Simulation summary

According to r2SCAN+U, lithium manganese fluoride (Li2Mn3F8) (P4332) (remark: the magnetic order is undecided) has a largest atomic moment of 4.21 μB, a magnetisation of 1.10 T and a lead of parallel spins over the best other order of 0.0 meV per magnetic atom.
At the r²SCAN level, lithium strontium nickel nitride (LiSr2NiN2) (P42/mnm) (remark: the magnetic order is undecided) shows a largest atomic moment of 0.70 μB, a magnetisation of 0.00 T, a size of the spin polarisation at Fermi level of 0.00 % and a lead of parallel spins over the best other order of -1 meV per magnetic atom.